Calculated properties

At the DFT-r2SCAN level, the Σ73 (1 1 12)[1-10] symmetric tilt grain boundary in bcc Mo (remark: may depend on the cell's size) shows a nearest-neighbour Mo–Mo spacing (minimum) of 2.40 angstrom.